Calculations on K3AgAu2Bi2 [Pm] with r²SCAN+rVV10 yield a shear modulus of 8 GPa and a Young's modulus of 20 GPa. With evGW0, we obtain for Y(OH)F2·H2O [No. 62] a calculated band gap of 10.20 eV. Calculations on holmium osmium silicide (HoOs2Si2) [No. 139] with PBE (remark: 4f moments left out) yield a net moment of 0.00 μB/atom. Calculations on indium aluminum sulfide (InAlS2) [No. 140] with r²SCAN+rVV10 yield a net moment of 0.00 μB/atom. With r²SCAN with independent particles and HSE06's gap, where absorption reaches 1 per μm, we obtain for Ca2Si [Fm-3m] (gap: HSE06, wavelength: 589, thickness: 500) (remark: by direct transitions alone, 0.04 eV above the indirect gap) a photon energy at which absorption reaches 1 per μm of 1.06 eV. Calculations on cesium sodium antimonide (CsNa2Sb) [No. 225] with HSEsol yield a volume of 31.7 Å³/atom. With HSE06, we obtain for CuAlSiSe4 [I-4] a volume of 23.6 Å³/atom. As measured, Na4CoO4 (triclinic, P-1) has a density of 2.87 g/cm³ (directly measured, not X-ray density). With r2SCAN, we obtain for Na4CoO4 [Cmcm] a density of 2.90 g/cm³ and a cohesive energy of 3.71 eV/atom. Calculations on potassium lithium titanium sulfide (KLi3TiS4) [No. 215] with r²SCANh yield a calculated least direct gap of 4.05 eV, a density of 1.72 g/cm³ and an energy above competing phases of 22 meV/atom. With r²SCAN+rVV10, we obtain for Li2Ru [Ibam] a calculated band gap of 0.00 eV. Calculations on intermetallic Cs2AgAu [No. 166] with r²SCAN+rVV10 yield a volume of 48.2 Å³/atom. With r²SCAN+rVV10, we obtain for CsAgC4Cl2 [P21/m] a density of 4.04 g/cm³, an energy above competing phases of 33 meV/atom, a cohesive energy of 5.40 eV/atom and a states at Fermi level of 0.00 per eV per atom. With r2SCAN, we obtain for intermetallic LiNiCuAl [No. 216] a net moment of 0.00 μB/atom. With r²SCAN+U, we obtain for RbFe(SeO3)2 [No. 186] a largest atomic moment of 4.04 μB, a magnetisation of 0.00 T and a lead of parallel spins over the best other order of -20 meV per magnetic atom. With r2SCAN, we obtain for KMn2AsS [No. 63] a largest atomic moment of 3.91 μB, a magnetisation of 0.00 T and a lead of parallel spins over the best other order of -492.9 meV per magnetic atom. Calculations on potassium cobalt oxide (K2CoO3) [No. 63] with r²SCAN+U yield a calculated least direct gap of 1.86 eV.